DFT results

| crystal | symmetry | system | functional | remark | result |
|---|---|---|---|---|---|
| WMoTe4 | Pm | sheet, 1 layer | vdW-DF-cx | doubtful: it includes the strain energy of another functional's geometry | ΔE$_f$ 0.0 eV/atom |
| Rb$_2$ClI | P4/mmm, no. 123 | - | r2SCAN+rVV10 | - | electron effective mass 0.34 m₀ |
| Ti$_2$CoAl$_3$(110) surface | P4mm, no. 99 | 6.1 Å thick | GGA-PBE | - | electron work function 3.8 eV |
| delta′-Ti$_2$N(001) surface | - | 8.8 Å thick | PW91 | - | electron work function 3.2 eV |
| BiSbSeTe2 | R3m | - | HSE06 | - | calculated E$_g$ (direct) 0.201 eV |
| Li$_2$ScAg$_2$ | C2/m, no. 12 | - | GGA-PBE | - | density of states within about 0.2 eV of the Fermi energy 0.455 states/eV per atom |
| Mg$_4$ZnO$_5$ | C2/m, no. 12 | Li incorporated on the Mg sublattice (Li$_\text{Mg}$) (site 1 of 2), 25% Li substitution | GGA-PBEsol | - | unit cell dimension a 9.866 angstrom; cell length b 2.970 angstrom; lattice parameter c 7.269 angstrom; average distance from the impurity site to the 6 nearest atoms 2.151 angstrom; relative variation of the volume per atom -1.800 % |
| W2MoS6 | Cm | sheet, 1 layer | PET-OMat-S+D3(BJ) (machine-learned potential) | - | energy of cleavage 0.5 J/m2 |